First-principles data

clean TiN(100) surface, reaction [C6H5N]H* + Mo(NMe2)4 → [C6H5N]Mo(NMe2)3* + HNMe2 (Mo(NMe2)4 = tetrakis(dimethylamido)molybdenum) at a full inhibitor layer of aniline (bound by aniline → C6H6N* + ½ H2; 4.5 per nm²), less one molecule per cell,, 1.78 nm² slab cell, gas phase at 10 Pa by transition-state theory on r2SCAN+rVV10 (remark: not checked against measurements; with estimated vibrations) => log10 of the first-order pre-exponential factor for reaction of the adsorbed species in s⁻¹ at 250 °C 8.0, log10 k_fwd (k_fwd in s⁻¹, adsorbed reactant) at 250 °C -10.1
the gas-phase dissociative ionization e⁻ + La(SiH3)3 → La(SiH3)2 + SiH3⁺ + 2 e⁻ by ωB97M-V//ωB97X-D3(BJ) (remark: not checked against measurements) => thermochemical reaction threshold ΔE(0 K) 10.31 eV
aqueous conversion of [Sc(H3SiO4)(H2O)5]²⁺ (octahedral, singlet, ligand bound by 1 O, protonated at O ×3) to [Sc(H3SiO4)(H2O)6]²⁺ (capped trigonal prismatic, singlet, ligand bound by 1 O, protonated at O ×3), balanced by liquid water; ligand, in any protonation state: silicate by PBE0-D3(BJ)/SMD//B3LYP-D4 with no outer waters (remark: not checked against measurements) => ΔG° at 25 °C 15.7 kJ mol⁻¹
Ir(111) slab with a p(2×2) array of O adatoms in threefold fcc positions (¼ monolayer), Cl atom (bonded to Ti; one of 2 alike) of intact adsorbed TiCl4, 0.98 nm⁻² coverage by r2SCAN+rVV10 => bond length d(Cl-Ti) 2.22 Å, height relative to the topmost heavy atom of the surface before adsorption 2.1 Å
hydrogenated amorphous silicon carbonitride (a-SiCN:H, 21 at.% H, Si46N32C26H28 cell), one CO2 molecule, diffusion bottleneck in a single cell, its center 1.41 Å from the closest atom of the guest-free glass, closest contact d(C–H) = 1.91 Å by r2SCAN+rVV10 (remark: not checked against measurements; the glass is a bond-switching model; for the intact gas, which may also react with the glass; the gas reacts beyond the saddle) => permeation barrier (highest point on the lowest-barrier path through the glass, relative to the free gas) 2.10 eV, diffusion barrier (highest point on the lowest-barrier path through the glass, relative to the lowest-energy site) 1.67 eV, zero-point energy correction to the permeation barrier 0.04 eV
Mn substituting for Hf at the 180° domain wall on (010) in ferroelectric orthorhombic (Pca2_1) Hf0.5Zr0.5O2, tetragonal distortion in antiphase across a Pbca-like boundary, polar layers not offset, cation planes alternating along the c axis, net charge 0, defect at nonpolar parent coordinates (0, 0, 0), 53 Å² of boundary per defect by HSE06 on r2SCAN+rVV10 geometries (remark: not checked against measurements) => defect binding energy at the domain wall, where positive values favor binding 0.000 eV, magnitude of the defect energy difference between the two domains 0.001 eV
AlHBr2* -> AlHBr* + Br* on γ-TiAl(110) with Al termination by harmonic transition-state theory on r2SCAN+rVV10//rev-vdW-DF2 (remark: the same calculation in rev-vdW-DF2 missed its lab check on barriers; the slab's lower magnetic state isn't used) => log10 k_fwd (s⁻¹) at 200 °C 8.5, log10 k_fwd (s⁻¹) at 300 °C 9.2, log10 k_fwd (s⁻¹) at 400 °C 9.7, log10 of the backward rate constant in site⁻¹ s⁻¹ at 300 °C and unit coverages 11.6, log10 of the reactive uptake coefficient per gas-surface collision at T = 300 °C 0.0
Al-terminated θ-CuAl2(110) / CsCl-type RhAl(110) junction, layers listed bottom to top, 5:8 commensurate supercell, up to 0.4% strain, close-packed directions misaligned by 22° between successive crystals by PBEsol + Landauer transport (remark: the same calculation in r2SCAN missed its lab check on sharp joins of pure metals; an idealized interface) => ASR (area-specific resistance) 2.55 fΩ m², average reflection probability for electrons incident from the lower CuAl2 74.7 %, mean electron reflection probability for incidence from the upper RhAl 43.9 %, conductance per area from the Landauer formula 0.2329 ×10¹⁵ S/m²
IGZO [P2/m], H_i-Vac_Ga pair, Ga and Zn ordered in rows, charge -2, Cs symmetry, atom: the defect's H, with 1 O as neighbours by r2SCAN => Einstein wavenumber ν̃_E in the stiffest direction with the remaining atoms held fixed 3315 cm^-1, Einstein wavenumber along the intermediate principal axis (all other atoms fixed) 925 cm^-1, lowest vibrational wavenumber from the single-atom partial Hessian (all other atoms frozen) 773 cm^-1
monoclinic hafnia, C_O center, 3-coordinate O site, mean O–Hf bond length 2.08 Å, spin-only moments 1 μB (charge +1) and 0 μB (charge 0), charge 0 in a higher-lying local minimum by DD-r2SCAN (remark: it has rearranged away from the named sites; one charge is never the lowest (negative U)) => mass-weighted displacement ΔQ between charge states +1 and 0 5.02 amu^½ Å, maximum atomic displacement between charge states +1 and 0 0.49 Å
the gas-phase reaction MgPhCl → MgCl + Ph by a collision-limit estimate on ωB97M-V//PBE0-D3(BJ) (remark: not checked against measurements) => log10 of the upper limit to the high-pressure-limit rate constant (s⁻¹) at 200 °C -16.2, log10 of the upper limit to the high-pressure-limit rate constant (s⁻¹) at 300 °C -10.2, log10 of the upper limit to the high-pressure-limit rate constant (s⁻¹) at 400 °C -6.0
HfF4 surface with (100) orientation, reaction HfI4* → Hf vacancy + HfI4(g) at a top Hf atom (originally bonded to 6 F), A = 1.52 nm² per surface cell by ωB97M-V//r2SCAN+rVV10 (remark: not checked against measurements) => energy to desorb the etch product 2.03 eV
Pd5B2 [C2/c] by rev-vdW-DF2 (remark: not checked against measurements; counts from a falsely ferromagnetic state of an element) => ΔfH at T = 298 K within the harmonic approximation -0.268 eV/atom
2H-MoS2 [P63/mmc], Sr on Mo's site by HSE06 (remark: a further charge may be stable; a lower state may be missing; the carriers may be the host's own) => minimum stable charge q_min -2 e
amorphous In2O3, O atom (bonded to 3 In; 2.86 Å from the defect) at interstitial H (charge -1; as a hydroxyl; nearest metals In at 2.6 Å, In at 2.7 Å, In at 2.8 Å, In at 2.8 Å and In at 3.1 Å) by HSE06 on r2SCAN geometries (remark: such values missed their lab check; a learned potential made the glass; it may ionize in a larger cell; metals trap two of the electrons, and in HSE06 such forms are almost never as stable as charge +1; includes a lasting rearrangement of the glass) => ¹⁷O quadrupolar coupling constant C_Q 6.37 MHz
a 3-layer stack of BN in Ab Ca Ab stacking, sites lettered from the bottom, anions in capitals, doped by two symmetric gates, carriers at 300 K, atoms held fixed by rev-vdW-DF2 with spin-orbit coupling (remark: not checked against measurements; rough if the carriers fill a light pocket) => EF relative to the VBM (ps = 3×10¹³ cm⁻²) 12 meV, EF relative to the VBM (ps = 1×10¹³ cm⁻²) 48 meV, EF relative to the VBM (ps = 0.3×10¹³ cm⁻²) 78 meV